According to binary-encounter-Bethe (BEB) theory on G0W0 levels//ωB97X-D3(BJ), gaseous P(OMe) (name: methoxophosphorus) (remark: not checked against measurements) has an electron-impact ionization rate coefficient (Maxwellian electrons, kT = 2 eV) of 3.8e-16 m³/s, an electron-impact ionization rate coefficient (Maxwellian electrons, kT = 3 eV) of 2.4e-15 m³/s, an electron-impact ionization rate coefficient (Maxwellian electrons, kT = 5 eV) of 1.3e-14 m³/s and an electron-impact ionization rate coefficient (Maxwellian electrons, kT = 10 eV) of 6.2e-14 m³/s.

At the binary-encounter-Bethe (BEB) theory on G0W0 levels//ωB97X-D3(BJ) level, gaseous ScCl2(OEt) (name: dichloro(ethoxo)scandium) (remark: not checked against measurements) shows an electron-impact ionization rate coefficient (Maxwellian electrons, kT = 2 eV) of 3.3e-16 m³/s, an electron-impact ionization rate coefficient (Maxwellian electrons, kT = 3 eV) of 3.2e-15 m³/s, an electron-impact ionization rate coefficient (Maxwellian electrons, kT = 5 eV) of 2.3e-14 m³/s and an electron-impact ionization rate coefficient (Maxwellian electrons, kT = 10 eV) of 1.2e-13 m³/s.

According to binary-encounter-Bethe (BEB) theory on G0W0 levels//ωB97X-D3(BJ), gaseous ClF (name: chlorine monofluoride) (remark: not checked against measurements) has an electron-impact ionization rate coefficient (Maxwellian electrons, kT = 2 eV) of 3.6e-17 m³/s, an electron-impact ionization rate coefficient (Maxwellian electrons, kT = 3 eV) of 4.2e-16 m³/s, an electron-impact ionization rate coefficient (Maxwellian electrons, kT = 5 eV) of 3.6e-15 m³/s and an electron-impact ionization rate coefficient (Maxwellian electrons, kT = 10 eV) of 2.3e-14 m³/s.

According to binary-encounter-Bethe (BEB) theory on G0W0 levels//ωB97X-D3(BJ), gaseous GaMe3(OH2) (name: aquatrimethylgallium) (remark: not checked against measurements) has an electron-impact ionization rate coefficient (Maxwellian electrons, kT = 2 eV) of 4.3e-16 m³/s, an electron-impact ionization rate coefficient (Maxwellian electrons, kT = 3 eV) of 3.4e-15 m³/s, an electron-impact ionization rate coefficient (Maxwellian electrons, kT = 5 eV) of 2.2e-14 m³/s and an electron-impact ionization rate coefficient (Maxwellian electrons, kT = 10 eV) of 1.1e-13 m³/s.

According to binary-encounter-Bethe (BEB) theory on G0W0 levels//ωB97X-D3(BJ), gaseous Ir(acac) (name: (acetylacetonato)iridium) (remark: not checked against measurements) has an electron-impact ionization rate coefficient (Maxwellian electrons, kT = 2 eV) of 2.6e-15 m³/s, an electron-impact ionization rate coefficient (Maxwellian electrons, kT = 3 eV) of 1.2e-14 m³/s, an electron-impact ionization rate coefficient (Maxwellian electrons, kT = 5 eV) of 5.4e-14 m³/s and an electron-impact ionization rate coefficient (Maxwellian electrons, kT = 10 eV) of 2.1e-13 m³/s.

At the binary-encounter-Bethe (BEB) theory on G0W0 levels//ωB97X-D3(BJ) level, gaseous Ta(NtBu)F2 (name: (tert-butylimido)difluorotantalum) (remark: not checked against measurements) shows an electron-impact ionization rate coefficient (Maxwellian electrons, kT = 2 eV) of 5.3e-16 m³/s, an electron-impact ionization rate coefficient (Maxwellian electrons, kT = 3 eV) of 4.1e-15 m³/s, an electron-impact ionization rate coefficient (Maxwellian electrons, kT = 5 eV) of 2.6e-14 m³/s and an electron-impact ionization rate coefficient (Maxwellian electrons, kT = 10 eV) of 1.4e-13 m³/s.

At the binary-encounter-Bethe (BEB) theory on G0W0 levels//ωB97X-D3(BJ) level, gaseous PO2(OH) (name: hydroxodioxophosphorus) (remark: not checked against measurements) shows an electron-impact ionization rate coefficient (Maxwellian electrons, kT = 2 eV) of 4.4e-17 m³/s, an electron-impact ionization rate coefficient (Maxwellian electrons, kT = 3 eV) of 5.8e-16 m³/s, an electron-impact ionization rate coefficient (Maxwellian electrons, kT = 5 eV) of 5.5e-15 m³/s and an electron-impact ionization rate coefficient (Maxwellian electrons, kT = 10 eV) of 3.7e-14 m³/s.

According to binary-encounter-Bethe (BEB) theory on G0W0 levels//ωB97X-D3(BJ), gaseous SOCl2 (name: thionyl chloride) (remark: not checked against measurements) has an electron-impact ionization rate coefficient (Maxwellian electrons, kT = 2 eV) of 1.5e-16 m³/s, an electron-impact ionization rate coefficient (Maxwellian electrons, kT = 3 eV) of 1.6e-15 m³/s, an electron-impact ionization rate coefficient (Maxwellian electrons, kT = 5 eV) of 1.2e-14 m³/s and an electron-impact ionization rate coefficient (Maxwellian electrons, kT = 10 eV) of 7.1e-14 m³/s.